{"compound": "pristine tungsten (110) substrate", "system": "surface W atom (bonded to H and 10 W, and to Si of the adsorbate; 0.1 Å above the adsorbate-free surface's top heavy atom; one of 2 alike) beside the adsorbed product of the step SiH2Cl2 → SiH2Cl* + Cl*, adsorbate coverage of 0.88 per nm²", "method": "RPBE ΔSCF on r2SCAN+rVV10 geometries", "remark": "its lab check passed, but had no case like this; the product may have lower forms", "core-level W 4f7/2 binding energy (from the Fermi level, calibrated to one measured line) [eV]": 31.14, "core-level W 4f7/2 binding-energy shift (relative to the substrate's own line) [eV]": -0.25}